DFT results

manganese disilicide (P4/mmm, No. 123); r2SCAN; total magnetic moment per atom: 0.00 Bohr magnetons per atom
Na2AsS3 (P21/c); HSE06; formation energy per atom: -0.74 eV atom⁻¹
HgMg$_{11}$La (C2/m, No. 12); r2SCAN; average volume per atom: 23.5 Å^3/atom
Mg2Pt3Si (R-3m); HSE06; theoretical band gap E$_{g}$: 0.00 eV
gallium arsenide, (110) face; band alignment in G0W0 (on r²SCAN's bands); quasiparticle ionisation energy (IE) from G_0W_0: 5.75 eV; electron affinity χ at the G_0W_0 level: 4.47 eV; CBM energy above the H⁺/H₂ redox level at pH 7 (G₀W₀): -0.45 eV; depth of the G₀W₀ valence band maximum below the water oxidation level at pH 7: 0.49 eV; min(HER margin, OER margin) at pH = 7 (G0W0, lowest-energy facet): -0.45 eV; vs experiment: ionisation energy = 5.4 eV (single crystal, (110) face, cleaved surface, photoelectric yield spectra), electron affinity = 4.07 eV (single crystal, (110) face, photoelectric threshold minus gap)
BiAsO4 (I41/a); PBE0; theoretical band gap E$_{g}$: 5.13 eV
SnAlAgS$_{4}$ (I$\bar{4}$, No. 82); r2SCAN; formation energy per atom: -0.70 eV atom⁻¹
chalcopyrite BeGeAs$_{2}$; r²SCAN with spin-orbit coupling; split-off energy Δ$_{0}$ at the VBM in r²SCAN: 0.310 eV; VB-edge spin splitting Δ$_{v}$ from r2SCAN: 0.000 meV; r²SCAN linear spin-splitting constant α$_{VBM}$: 0.06 eV Å; relative weight of the Rashba component in the r2SCAN valence-band-edge spin texture: 0.00 %; CBM spin splitting (r2SCAN): 0.000 meV
VScGe (I4/mmm, No. 139); r2SCAN; formation energy per atom: -0.70 eV atom⁻¹
Zn8PtSc15O32 (C2/m); HSE06; formation energy per atom: -2.92 eV atom⁻¹
Ti3SiN (P4/mmm); r2SCAN; average volume per atom: 13.4 Å^3/atom
Cd$_{2}$OSe (I$\bar{4}$2d, No. 122), Cu interstitial; a hydrogen-like model (on r²SCAN's band mass) (remark: a hydrogen-like estimate); donor level below the CBM: 0.01 eV
Au2(SeO3)2(SeO4) (Cmc21), (201) surface; r²SCAN+rVV10 (remark: may be polar); surface energy γ: 0.67 J m⁻²
NbCuCs$_{2}$S$_{4}$ (Fddd, No. 70); HSE06; theoretical band gap E$_{g}$: 2.98 eV
arsenic monosulfide (Pbcn, No. 60); r²SCAN+rVV10; shear elastic modulus: 16 GPa; elastic modulus: 39 GPa
half-Heusler TiNiSn (F-43m), (111) surface; r²SCAN+rVV10 (remark: from the mean of two faces 0.6 eV apart); electron affinity (semilocal DFT): 3.64 eV; semilocal ionisation potential IP = E$_{vac}$ − E$_{V}$: 4.18 eV
YBaLiO$_{3}$ (Cmcm, No. 63); HSE06; theoretical band gap E$_{g}$: 4.55 eV
Sn$_{2}$InAgBa (I$\bar{4}$m2, No. 119); r2SCAN; theoretical band gap E$_{g}$: 0.00 eV
Be$_{8}$Si$_{8}$SbAs$_{3}$P$_{12}$ (C2, No. 5); HSE06; total magnetic moment per atom: 0.00 Bohr magnetons per atom
low-temperature tetragonal NiLa$_{2}$O$_{4}$; r²SCAN+U; density: 6.95 g/cm³; E$_{compound}$ − E$_{competing}$ phases: 10 meV per atom; vs experiment: NiLa2O4 (Fmmm): density = 7.02 g/cm³ (powder, 298 K, from literature cell parameters, X-ray density)
RuLa$_{2}$LiO$_{6}$ (P2$_{1}$/c, No. 14); r2SCAN; shear elastic modulus: 59 GPa; elastic modulus: 150 GPa
MgHg2Se2S (Cmc21), (110) surface; r²SCAN+rVV10; surface energy γ: 0.36 J m⁻²
Mg3Ag2Hg (P4/mmm); r²SCAN+rVV10; elongation ratio of the Wulff shape: 1; Wulff shape flatness: 1.02; surface energy weighted by Wulff facet area fractions: 1.002 J m⁻²; formation energy of a 5 nm nanoparticle: -0.065 eV atom⁻¹; sphericity Ψ of the equilibrium particle shape: 0.95
Zr$_{7}$Sr$_{2}$O$_{16}$ (R$\bar{3}$, No. 148); HSEsol; theoretical band gap E$_{g}$: 5.70 eV
CuMgVO4 (Cmcm); derived from HSE06, and from the study of doping limits (r²SCAN, against HSE06's band edges); Fermi energy range ΔE$_{F}$ between the two doping limits: 1.06 eV
Ti2WPd (Fm-3m); r2SCAN; density: 10.35 g/cm³; E$_{compound}$ − E$_{competing}$ phases: 80 meV per atom; atomisation energy per atom: 5.63 eV atom⁻¹; density of states at the Fermi energy: 0.36 per eV per atom
ZnNdGe (P6$_{3}$/mmc, No. 194); r2SCAN; bulk modulus B$_{0}$: 81 GPa
PdY (Cmcm, No. 63), (010) face; r2SCAN; ΔE_O* (r2SCAN): -2.10 eV; adsorption energy of CO calculated with the r²SCAN functional: -1.54 eV; r2SCAN adsorption energy of O relative to that of CO: -0.559 eV
WPt$_{31}$S$_{32}$ (Imm2, No. 44); r2SCAN; max. atomic moment: 1.91 Bohr magnetons; magnetization: 0.00 T; lowest energy among non-FM spin configurations, referenced to FM: -2 meV per magnetic atom
Y$_{3}$SiN$_{2}$ (Pmmn, No. 59); r²SCAN+rVV10; bulk modulus B$_{0}$: 118 GPa
copper(I) dicyanamide (Cmcm, No. 63), (110) face; the study of adsorption in HSE06 (starting from r²SCAN+rVV10's structures); E$_{ads}$(H) from HSE06: 0.66 eV
La4Ga2O9 (P21/c); HSE06; theoretical smallest direct gap: 5.33 eV; theoretical band gap including spin-orbit coupling: 5.32 eV